At the OFR2 level, the C$_{i}^{0}$ defect in Ni$_2$H (space group P-3m1) (27-atom cell, Ni-rich) (remark: doubtful: it includes the strain energy of another functional's geometry) shows a defect formation energy of 0.16 eV. At the GGA-PBEsol level, Bi$_2$Sr$_3$ (space group P-3m1) shows a theoretical ε(lowest unoccupied) − ε(highest occupied) of 0.191 eV. At the OFR2 level, the Au$_{W}$ defect in 2H-WS$_2$ (space group P6$_3$/mmc) (1 in 8) (remark: doubtful: it includes the strain energy of another functional's geometry) shows a substitution energy E$_{sub}$ of 6.32 eV. According to rev-vdW-DF2, a two-dimensional (2D) nanosheet of SnHfS$_4$ (space group P2$_1$/m) (1 layer) has a valence band maximum below the vacuum level of 6.73 eV. At the r2SCAN meta-GGA level, PtRh$_2$V (100) (space group Ama2) (6.5 Å film) shows an E$_{surf}$ of 2.32 J m-2. At the rVV10 level, the In$_{Pt}$ defect in orthorhombic PtSi (space group Pnma) (1 in 16) shows a density of states N(E) averaged over approximately E$_F$ ± 0.4 eV of 0.289 states/eV per atom. At the GGA-PBEsol level, SnPtRuTi (space group Imm2) shows a Hill-averaged shear modulus G$_H$ of 77.47 GPa, a VRH Young's modulus of 207.2 GPa, a VRH Poisson's ratio of 0.338, a polycrystalline P-wave velocity of 5.068 km s⁻¹, a S-wave velocity of the polycrystalline material of 2.510 km s⁻¹ and a θ$_D$ from the mean sound velocity of 335.5 K. At the GGA-PBEsol level, the H$_{i}^{0}$ defect in MoLa$_3$O$_6$ (space group R-3) (40-atom cell) (remark: not the ground state) shows a theoretical ε(lowest unoccupied) − ε(highest occupied) of 0.170 eV. At the GGA-PBEsol level, the (0001) surface of Ir3Rh3Pt (space group R-3) (8.8 Å film) shows a theoretical energy gap of 0.00 eV. According to HSE06 hybrid DFT, the (110) surface of Ra2CaSeO6 (space group Fm-3m) (11.7 Å film) has a valence band maximum below the vacuum level of 5.84 eV. At the HSE06 hybrid DFT level, the Sb$_{Bi}$ defect in AlBiO$_3$ (space group P4mm) (1 in 8) shows a theoretical maximum bandgap in the neighbourhood of the Fermi energy of 2.698 eV and a theoretical ε(lowest unoccupied) − ε(highest occupied) of 2.698 eV. At the HSE06 hybrid DFT level, Al$_7$Rh$_2$Ru$_5$ (space group P2/m) shows a density of states N(E) averaged over approximately E$_F$ ± 0.4 eV of 0.396 states/eV per atom. According to HSE06 hybrid DFT, CoRh$_2$Hf$_3$ (space group P4/mmm) (remark: doubtful: a missing or small moment may come from starting with too little spin, or none) has a density of states N(E) averaged over approximately E$_F$ ± 0.4 eV of 0.732 states/eV per atom. At the r2SCAN meta-GGA level, Cu$_4$Pt$_5$ (space group I4/mmm) shows a unit cell dimension a of 8.113 Å, a c of 3.768 Å, a density of 16.46 g/cm^3, an avg. NN distance r$_{NN}$ of 2.663 Å and a shortest interatomic distance of 2.663 Å. At the r2SCAN meta-GGA level, AgRhMg$_4$ (space group P4/mmm) shows a unit cell dimension a of 3.245 Å and a c of 10.20 Å. According to HSE06 hybrid DFT, the B$_{i}^{0}$ defect in ZnSc$_2$Y (space group P4/mmm) (32-atom cell, from the pure elements) (remark: doubtful: it includes the strain energy of another functional's geometry) has a defect formation energy of -0.03 eV. At the r2SCAN meta-GGA level, the Ge$_{Si}$ defect in Cu$_2$SrSiS$_4$ (space group I-42m) (1 in 4) shows a unit cell dimension a of 6.222 Å, a c of 8.228 Å, a ⟨d$_{NN}$⟩ (dopant site, 4-fold coordination) of 2.212 Å and a ΔV$_{atom}$/V$_{atom}$ of 0.867 %. At the MGGAC level, the Ag$_{Co}$ defect in L21 AlFeCo$_2$ (1 in 16) shows a density of states N(E) averaged over approximately E$_F$ ± 0.4 eV of 0.227 states/eV per atom, a DOS spin polarization near E$_F$ of 48.84 %, a net μ$_{spin}$ per cell of 41.98 μ_B and a largest on-site spin moment of 3.027 μ_B. At the rVV10 level, 8H-ZnS shows a theoretical maximum bandgap in the neighbourhood of the Fermi energy of 1.959 eV and a theoretical ε(lowest unoccupied) − ε(highest occupied) of 1.959 eV. When it is measured, the band gap is 3.83 eV (8H). At the HSEsol level, the Al$_{Ga}$ defect in Ga$_2$NiFe (space group P4/mmm) (1 in 16) shows a density of states N(E) averaged over approximately E$_F$ ± 0.4 eV of 0.179 states/eV per atom. According to HSE06 hybrid DFT, Fe$_3$Sc$_2$Si (10-10) (space group P6$_3$/mmc) (12.7 Å film) (remark: doubtful) has an E$_{vac}$ − E$_F$ of 3.40 eV. According to r2SCAN meta-GGA, ReTaSi (space group P-62m) has an enthalpy of formation of -0.52 eV atom⁻¹. According to HSE06 hybrid DFT, the Al$_{Ga}$ defect in GaTi$_4$N$_2$ (space group Cmcm) (1 in 6) has a density of states N(E) averaged over approximately E$_F$ ± 0.4 eV of 0.337 states/eV per atom. At the r2SCAN meta-GGA level, Po$_3$Se (space group Im-3m) shows a cell volume per atom of 33.5 Å³/atom. At the DFT-LDA level, the Se$_{i}^{0}$ defect in MoNb$_3$S$_7$Se (space group R3m) (36-atom cell) shows a density of states N(E) averaged over approximately E$_F$ ± 0.4 eV of 0.565 states/eV per atom. At the MS-PBEl level, the W$_{Ta}$ defect (site 1 of 2) in IrTa (space group Pmma) (1 in 12) shows a density of states N(E) averaged over approximately E$_F$ ± 0.4 eV of 0.709 states/eV per atom. According to GGA-PBEsol, Tl$_5$LaS$_4$ (space group C2/m) (remark: without LO-TO splitting) has a highest Γ-point phonon frequency of 252 cm⁻¹. According to r2SCAN meta-GGA, the V$_{Sn}^{0}$ defect (next to 6 Te) in Sn$_3$Ge$_3$STe$_5$ (space group P1) (24-atom cell, from the pure elements) (remark: doubtful: it includes the strain energy of another functional's geometry) has a defect formation energy of 0.13 eV. According to HSEsol, the (110) surface of Sn5Te6 (space group C2/m) (12.4 Å film) has a theoretical energy gap of 0.00 eV. According to MGGAC, a (101)-oriented film of CuNb$_2$ (about 8 Å thick, with Ag for the outermost Cu) has a density of states N(E) averaged over approximately E$_F$ ± 0.2 eV of 1.081 states/eV per atom. At the HISS+SOC level, Li$_2$CsSb (100) (space group Pmmn) (14.3 Å film) shows a theoretical smallest direct gap of 1.762 eV. According to HSE06 hybrid DFT, InBN$_2$ (110) (space group I-42d) (6.3 Å film) has a valence band maximum below the vacuum level of 5.37 eV.